Relaxed structures from a DFT study of S on O's site near the interface of amorphous SiO2 on monolayer MoS2

They can include metastable forms and reference structures, such as a clean host or a free molecule. Learned potentials proposed many of the starting structures, and made any amorphous part.

A periodic cell (H8Mo16O85S33Si41), relaxed in HSE06+D3(BJ):
183
Lattice="12.6898 0 0 0 10.9897 0 0 0 22.2049" pbc="T T T"
S 0.818 0.009 1.563
S 3.986 0.011 1.562
S 7.158 0.009 1.558
S 10.336 0.002 1.553
S 2.404 2.762 1.56
S 5.578 2.757 1.561
S 8.751 2.751 1.554
S 11.925 2.755 1.55
S 0.823 5.508 1.56
S 3.989 5.501 1.567
S 7.159 5.495 1.564
S 10.34 5.502 1.555
S 11.916 8.246 1.565
S 2.414 8.251 1.595
S 5.576 8.25 1.565
S 8.752 8.257 1.558
Mo 0.82 1.842 3.094
Mo 3.991 1.844 3.095
Mo 7.166 1.84 3.095
Mo 10.337 1.837 3.089
Mo 2.404 4.588 3.104
Mo 5.575 4.584 3.101
Mo 8.755 4.58 3.091
Mo 11.923 4.59 3.088
Mo 0.813 7.333 3.104
Mo 3.997 7.326 3.107
Mo 7.172 7.333 3.091
Mo 10.332 7.332 3.095
Mo 2.404 10.092 3.108
Mo 5.574 10.088 3.099
Mo 8.746 10.079 3.092
Mo 11.921 10.081 3.096
S 0.812 0.015 4.64
S 3.99 0.024 4.634
S 7.164 0.011 4.633
S 10.326 0.001 4.617
S 2.404 2.754 4.636
S 5.579 2.752 4.637
S 8.756 2.751 4.631
S 11.923 2.764 4.611
S 0.81 5.5 4.64
S 3.992 5.496 4.644
S 7.171 5.499 4.63
S 10.333 5.497 4.624
S 5.59 8.245 4.623
S 8.746 8.247 4.63
S 11.915 8.249 4.637
S 2.404 8.252 4.641
H 4.906 8.801 6.813
O 11.039 1.414 7.148
H 11.827 6.732 7.217
O 4.594 9.502 7.39
H 10.803 0.555 7.502
O 10.961 3.991 7.687
H 10.176 8.297 7.675
O 9.641 9.106 7.709
O 11.033 6.668 7.752
O 0.596 2.73 7.902
O 7.166 9.877 8.008
Si 11.658 2.584 8.059
Si 5.628 10.121 8.458
O 5.237 0.685 8.648
Si 10.828 5.304 8.626
Si 8.389 9.089 8.724
O 3.071 2.189 8.824
O 7.963 7.588 9.148
Si 1.523 2.369 9.191
O 9.333 5.365 9.216
Si 4.517 1.849 9.485
O 5.481 3.133 9.452
O 6.622 5.399 9.482
O 11.393 2.271 9.645
O 11.987 5.2 9.745
O 0.923 0.958 9.783
Si 8.025 6.128 9.8
O 5.518 9.405 9.897
O 8.759 9.85 10.093
O 1.29 3.518 10.327
Si 5.533 4.512 10.277
O 4.055 5.144 10.267
O 1.656 6.103 10.402
O 11.209 10.777 10.428
Si 12.147 1.103 10.482
O 3.734 7.661 10.646
Si 0.579 4.929 10.678
Si 3.14 6.231 11.015
Si 9.703 10.71 11.036
O 9.12 1.238 11.13
O 4.321 1.525 11.057
Si 4.524 8.971 11.068
O 3.414 10.113 11.342
O 8.12 6.058 11.415
O 5.882 4.364 11.857
O 12.435 1.501 12.025
O 10.555 5.971 12.017
Si 3.707 0.502 12.137
O 9.149 3.652 12.203
O 0.196 5.043 12.264
O 6.986 2.131 12.388
Si 8.608 2.135 12.374
Si 9.144 5.275 12.377
O 5.439 8.757 12.392
O 9.712 10.079 12.531
O 3.095 6.04 12.628
O 0.67 10.096 12.574
O 2.339 1.121 12.723
O 12.469 7.631 12.838
Si 0.8 0.684 12.94
Si 11.875 6.132 12.927
Si 6.07 3.292 13.037
O 4.789 0.12 13.285
Si 0.63 8.802 13.535
Si 5.771 9.847 13.549
O 7.303 10.317 13.545
O 9.062 1.314 13.716
O 4.656 2.803 13.656
O 2.155 8.269 13.737
Si 8.858 10.681 13.78
O 8.863 5.583 13.927
Si 2.768 6.795 14.015
O 6.886 3.871 14.317
O 0.381 0.908 14.478
O 11.406 5.916 14.466
O 1.632 6.034 14.907
O 4.154 6.883 14.856
O 12.688 9.327 14.949
O 5.489 9.169 14.976
Si 9.905 5.985 15.088
O 9.394 10.044 15.149
Si 4.066 2.846 15.165
O 2.828 3.844 15.196
O 3.587 1.392 15.644
O 9.367 7.429 15.562
Si 0.289 10.771 15.64
Si 4.826 7.975 15.832
Si 6.768 3.604 15.907
Si 1.931 4.893 16.014
O 5.193 3.39 16.202
O 7.58 2.259 16.34
O 9.899 4.927 16.306
Si 9.291 8.877 16.257
O 1.723 10.665 16.363
O 11.916 0.322 16.699
O 0.68 4.083 16.672
O 7.355 4.825 16.797
O 5.971 7.392 16.836
O 3.68 8.622 16.767
Si 2.746 0.804 16.883
O 7.907 9.114 17.087
O 10.576 8.909 17.22
O 2.73 5.565 17.257
Si 8.829 4.787 17.512
O 9.575 0.985 17.566
O 1.928 1.965 17.627
Si 8.314 1.963 17.767
O 3.76 0.079 17.902
Si 6.713 8.372 17.916
Si 11.11 0.764 18.017
Si 0.911 3.155 18.011
Si 3.91 9.473 18.124
O 8.89 3.384 18.303
O 9.139 5.971 18.527
O 5.498 9.298 18.518
H 6.666 0.693 18.654
O 0.018 8.494 18.72
Si 11.161 8.983 18.724
O 7.274 1.403 18.864
Si 2.53 5.43 18.871
S 11.853 2.511 18.973
O 1.657 4.081 19.115
O 2.745 9.012 19.14
O 11.147 10.56 19.119
H 4.637 4.813 19.232
O 7.435 7.731 19.207
O 1.707 6.659 19.482
O 3.972 5.394 19.6
Si 8.878 7.106 19.64
O 10.141 8.126 19.649
Si 1.378 8.232 19.582
O 8.788 6.516 21.129
O 0.983 8.697 21.068
H 7.985 6.088 21.431
H 1.644 8.618 21.762

A periodic cell (H16Mo32O171S65Si82), relaxed in HSE06+D3(BJ):
366
Lattice="12.6898 10.9897 0 -12.6898 10.9897 0 0 0 22.2049" pbc="T T T"
S -0.783 2.772 1.539
S 2.386 2.779 1.545
S -2.367 5.518 1.544
S 0.806 5.525 1.547
S -3.953 8.273 1.546
S 8.736 8.274 1.546
S -11.89 11.015 1.55
S -8.721 11.017 1.547
S -5.548 11.014 1.544
S -2.37 11.008 1.54
S 3.969 11.017 1.549
S 7.141 11.015 1.546
S 10.319 11.008 1.541
S -7.128 13.763 1.546
S -3.955 13.757 1.541
S -0.782 13.762 1.538
S 2.386 13.768 1.547
S 5.561 13.763 1.548
S 8.734 13.757 1.543
S -5.545 16.502 1.549
S -2.366 16.508 1.544
S 0.805 16.514 1.548
S -5.547 5.511 1.552
S 3.972 5.518 1.552
S -7.131 8.266 1.55
S -0.792 8.262 1.554
S 2.397 8.267 1.583
S 5.559 8.267 1.552
S 0.8 11.015 1.55
S 3.972 16.506 1.553
S -0.791 19.252 1.553
S 2.397 19.256 1.581
Mo 0.803 1.858 3.081
Mo -3.952 4.597 3.08
Mo -0.784 4.607 3.076
Mo 2.387 4.605 3.09
Mo -5.535 7.349 3.077
Mo -2.376 7.349 3.084
Mo 0.795 7.349 3.092
Mo 3.979 7.343 3.094
Mo 7.155 7.349 3.078
Mo -10.303 10.109 3.093
Mo -7.133 10.104 3.084
Mo -3.962 10.095 3.079
Mo -0.787 10.097 3.084
Mo 2.387 10.109 3.096
Mo 5.556 10.104 3.086
Mo 8.727 10.095 3.08
Mo -5.542 12.846 3.081
Mo -2.37 12.842 3.077
Mo 0.802 12.848 3.082
Mo 7.148 12.846 3.084
Mo 10.319 12.842 3.078
Mo -8.716 12.85 3.079
Mo 3.973 12.85 3.082
Mo -7.131 15.59 3.086
Mo -3.952 15.586 3.079
Mo -0.784 15.596 3.077
Mo 2.387 15.594 3.091
Mo 5.557 15.59 3.089
Mo -2.376 18.338 3.084
Mo 0.795 18.339 3.092
Mo 3.979 18.332 3.093
Mo -0.787 21.086 3.085
S -0.782 2.782 4.598
S 2.388 2.77 4.622
S -5.536 5.516 4.618
S -2.373 5.514 4.613
S 0.794 5.517 4.627
S 3.976 5.512 4.63
S -7.117 8.261 4.607
S -3.961 8.265 4.618
S -0.792 8.266 4.625
S 2.387 8.268 4.628
S 5.573 8.261 4.609
S 8.729 8.264 4.618
S -11.894 11.021 4.627
S -8.717 11.03 4.619
S -5.544 11.017 4.62
S -2.381 11.007 4.605
S 0.794 11.021 4.628
S 3.972 11.031 4.621
S 7.146 11.016 4.622
S 10.308 11.007 4.605
S -7.128 13.759 4.622
S -3.951 13.757 4.619
S -0.784 13.77 4.599
S 2.386 13.76 4.624
S 5.561 13.758 4.625
S 8.739 13.757 4.62
S -5.536 16.505 4.617
S -2.373 16.503 4.613
S 0.794 16.507 4.628
S 3.975 16.503 4.631
S -0.792 19.255 4.625
S 2.388 19.259 4.627
H -7.759 8.829 6.782
H 4.871 8.82 6.777
O -1.565 1.383 7.112
O -1.647 12.408 7.137
H -0.841 6.709 7.225
H -0.862 17.731 7.232
O -8.059 9.543 7.351
O 4.569 9.524 7.357
H -1.878 11.546 7.487
H 10.773 11.561 7.482
O -1.717 3.973 7.668
H -2.481 8.295 7.694
O -3.014 9.104 7.73
O 9.635 9.122 7.716
O -1.722 14.982 7.689
H -2.518 19.304 7.681
O -1.635 6.649 7.76
O -1.658 17.66 7.762
O 0.624 2.741 7.905
O 0.603 13.713 7.899
Si -1.004 2.573 8.037
O 7.142 9.85 7.995
O -5.487 9.881 8.007
Si -1.026 13.573 8.054
Si -7.03 10.124 8.443
Si 5.606 10.098 8.447
Si -1.853 5.278 8.62
Si -1.855 16.292 8.633
Si -4.278 9.078 8.731
Si 8.377 9.092 8.724
O -7.411 11.678 8.659
O 5.237 11.65 8.679
O 3.079 13.163 8.83
O -9.603 13.152 8.852
O -4.714 7.571 9.126
Si 1.534 2.348 9.197
O -3.351 5.343 9.205
O 7.982 7.587 9.159
Si 1.529 13.345 9.187
O -3.349 16.348 9.23
O -7.205 14.142 9.444
O -6.056 5.377 9.473
Si -8.141 12.839 9.491
Si 4.522 12.826 9.501
O 5.496 14.101 9.457
O -6.064 16.399 9.499
O -1.3 2.246 9.614
O -1.295 13.252 9.638
O -0.706 5.154 9.748
O -0.685 16.186 9.741
O 0.915 0.929 9.752
Si -4.656 6.114 9.784
O 0.923 11.935 9.774
Si -4.655 17.118 9.812
O 5.478 9.34 9.863
O -7.157 9.364 9.858
O -3.925 9.818 10.118
O 8.719 9.881 10.085
O 4.069 16.123 10.236
O 1.289 3.48 10.349
O 4.06 5.154 10.289
O 1.3 14.493 10.324
Si -7.154 15.51 10.29
Si 5.544 15.486 10.272
O 1.646 6.066 10.41
O -1.484 10.77 10.428
O 11.186 10.76 10.415
O 1.674 17.078 10.419
Si -0.552 1.076 10.451
Si -0.543 12.083 10.475
Si 0.571 4.893 10.689
O 3.674 7.662 10.695
Si 0.592 15.904 10.679
O 3.749 18.636 10.672
Si 3.118 6.214 11.044
Si -2.986 10.699 11.048
Si 9.681 10.718 11.031
Si 3.165 17.195 11.015
Si -8.136 8.96 11.052
Si 4.499 8.964 11.065
O -3.583 12.213 11.134
O 9.123 12.244 11.134
O -8.296 12.518 11.067
O 4.322 12.528 11.078
O -9.23 10.12 11.31
O 3.414 10.131 11.332
O -4.569 6.056 11.4
O -4.561 17.051 11.427
O -6.81 15.349 11.87
O 5.87 15.351 11.861
O -0.248 1.472 11.992
O -2.137 5.985 12.003
O -0.254 12.482 12.017
O -2.121 16.953 12.005
Si -8.943 11.49 12.121
Si 3.702 11.497 12.149
O -3.534 3.663 12.216
O -3.532 14.64 12.188
O 0.18 5.027 12.271
O 0.202 16.004 12.264
Si -3.544 5.287 12.372
O -7.209 8.768 12.371
O 5.437 8.764 12.375
O -5.697 13.128 12.417
Si -4.077 13.126 12.376
O 6.99 13.136 12.405
Si 8.611 13.136 12.382
Si -3.531 16.26 12.376
O 9.687 10.082 12.524
O 0.727 21.064 12.5
O -2.959 10.085 12.551
O 0.694 10.092 12.584
O 3.15 16.965 12.626
O 3.06 6.005 12.655
O -10.325 12.12 12.656
O 2.336 12.119 12.737
O -0.211 7.635 12.816
O -0.178 18.601 12.764
Si -0.817 6.142 12.914
Si -11.852 11.653 12.876
Si 0.797 11.674 12.942
Si -0.797 17.117 12.907
Si -6.617 14.289 13.061
Si 6.07 14.293 13.054
O -7.899 11.097 13.299
O 4.768 11.099 13.304
Si 0.695 19.761 13.449
Si 0.631 8.797 13.543
Si -6.895 9.847 13.542
Si 5.757 9.837 13.548
O -5.371 10.34 13.543
O 7.283 10.329 13.547
O 2.215 19.218 13.649
O -3.606 12.32 13.72
O 9.06 12.307 13.72
O -8.023 13.789 13.692
O 4.672 13.785 13.693
O 2.142 8.238 13.776
Si -3.818 10.701 13.792
Si 8.839 10.686 13.778
O -3.83 5.614 13.916
O -3.796 16.56 13.928
Si 2.735 6.753 14.05
Si 2.808 17.751 13.994
O -5.801 14.889 14.332
O 6.887 14.892 14.327
O 0.45 0.87 14.418
O -1.29 5.956 14.454
O 0.353 11.903 14.471
O -1.26 16.948 14.453
O 1.585 6 14.93
O 4.124 6.835 14.887
O -0.023 9.331 14.946
O 1.66 17.008 14.885
O 4.172 17.868 14.865
O 0.093 20.263 14.878
O -7.163 9.15 14.961
O 5.477 9.127 14.959
Si -2.789 6.032 15.073
O 9.366 10.049 15.146
Si -2.76 16.996 15.082
O 2.834 3.857 15.218
O -3.3 10.084 15.175
Si 4.089 13.829 15.206
Si -8.615 13.852 15.202
O 2.833 14.806 15.23
O -3.337 7.473 15.542
O -3.326 18.433 15.545
Si -12.381 10.727 15.563
Si 0.276 10.778 15.634
O -9.119 12.407 15.696
O 3.647 12.371 15.714
Si 4.809 7.948 15.83
Si -7.86 7.988 15.831
Si -5.907 14.638 15.927
Si 6.78 14.64 15.922
Si 1.808 4.806 16.003
Si 1.94 15.883 16.015
O -7.481 14.404 16.225
O 5.209 14.414 16.227
O -2.781 4.986 16.301
Si -3.416 8.904 16.269
Si 9.265 8.884 16.253
O 1.723 10.671 16.328
O -2.751 15.952 16.312
O -11.016 10.709 16.416
O -5.088 13.3 16.37
O 7.606 13.311 16.37
O 0.523 3.916 16.473
O 11.8 11.188 16.493
O -9.008 8.682 16.733
O -0.77 11.318 16.711
O 0.687 15.085 16.682
O -5.324 4.875 16.808
O 5.953 7.376 16.843
O 3.659 8.608 16.751
O -5.3 15.866 16.795
O -6.741 7.408 16.866
Si -9.986 11.837 16.927
Si 2.741 11.774 16.906
O -4.803 9.133 17.096
O 7.873 9.114 17.073
O -2.143 8.921 17.245
O -2.152 19.911 17.229
O 2.73 16.58 17.251
O 2.448 5.412 17.366
Si -3.844 4.858 17.51
O 9.628 12.073 17.536
Si -3.827 15.84 17.516
O -3.1 12.027 17.588
O 1.916 12.946 17.625
O 1.902 2.027 17.677
Si 0.624 3.021 17.846
Si 11.178 11.798 17.84
Si -4.349 13.02 17.796
Si 8.372 13.035 17.783
Si -5.999 8.402 17.932
Si 6.691 8.366 17.917
O -8.983 11.1 17.948
O 3.682 11.011 17.966
Si -1.567 11.779 18.03
Si 0.925 14.152 18.017
Si 3.868 9.412 18.138
Si -8.801 9.501 18.116
O -0.702 2.171 18.19
O -3.728 3.465 18.311
O -3.77 14.445 18.322
O -3.551 6.062 18.507
O -7.213 9.338 18.515
O 5.46 9.261 18.529
O -3.5 17.047 18.508
O -0.019 8.483 18.732
Si -1.552 9.006 18.745
H -5.961 11.731 18.709
H 6.752 11.758 18.702
O 0.002 19.512 18.711
Si -1.523 20.061 18.706
O -5.385 12.47 18.904
O 7.362 12.468 18.905
Si 2.528 16.444 18.865
O 0.982 4.045 19.047
Si 2.112 5.223 18.954
O 11.253 10.675 19.015
S -0.816 13.517 18.994
O 2.724 8.866 19.135
O -9.954 8.992 19.119
O -1.539 10.584 19.13
O 1.695 15.07 19.11
O -5.285 7.776 19.235
O 7.438 7.757 19.21
H 4.656 15.908 19.215
H 3.942 4.078 19.54
O 1.662 17.648 19.468
O 1.541 6.577 19.583
Si 1.32 8.173 19.608
O 3.969 16.453 19.597
Si -3.783 18.173 19.632
Si 1.358 19.227 19.569
Si -3.836 7.154 19.656
O -2.581 8.183 19.692
O -2.563 19.253 19.664
O 3.448 4.859 19.786
O -3.926 6.516 21.125
O 0.954 8.722 21.074
O -3.848 17.564 21.116
O 0.975 19.701 21.056
H -4.738 6.108 21.427
H -4.626 17.076 21.393
H 1.636 19.611 21.749
H 1.617 8.643 21.767
